Simulation summary

CsAgSe [P4/nmm] by SG4 => K0 19 GPa
Co2GdGe2 [I4/mmm] by DFT-r2SCAN (remark: not the ground state) => D(E) averaged from about 0.2 eV below to about 0.2 eV above EF 0.606 states/eV per atom, spin polarization near EF 28.86 %, largest local magnetic moment (spin contribution) 7.125 μ_B